1. gas-phase dissociation c-C4H6F2 → C4H5F2 (SMILES FC1(F)[CH]CC1) + H, parent molecule: 1,1-difluorocyclobutane: r²SCAN-D4//ωB97X-D3(BJ) (remark: not checked against measurements) BDE(0 K) 4.05 eV
2. gas-phase TaF⁺ production via e⁻ + TaF(NH2) → TaF⁺ + NH2 + 2e⁻: r²SCAN-D4//ωB97X-D3(BJ) (remark: not checked against measurements; a ground state's spin is unsure) thermodynamic threshold energy at 0 K 12.07 eV
3. Cr-substituted wurtzite AlN (16.7% cation-site substitution), stress-free, one quasi-random Al40Cr8N48 cell: r²SCAN+rVV10 average QTAIM atomic charge of Al 2.50 e, average QTAIM atomic charge of Cr 1.56 e, average QTAIM atomic charge of N -2.34 e
4. reaction Ni(iPr-dad)* → Ni(CH3CH(CH3)NCHCHNC(CH3)CH3)* + H* on Ni(111), iPr-dad: 1,4-diisopropyl-1,4-diazabutadiene: optB88-vdW//rev-vdW-DF2 (remark: this method puts whole depositions too far uphill) reaction energy with each species adsorbed separately 0.06 eV